interstitially incorporated O close to where an amorphous Al2O3 film meets bixbyite-phase In2O3(001), distance to interface 2 = 1.9 Å, in a-Al2O3, local coordination 2 Al + 1 In at q = +2, 4 Al at q = -2
functional: HISS
remark: one site in one model; shallow levels aren't counted; the defect moves or rebonds away from this site; its depth differs with its charge; a lower state of another sort isn't counted
stable charge with the Fermi level at the VBM of bixbyite In2O3: 2 e
stable charge with the Fermi level at the CBM of bixbyite In2O3: -2 e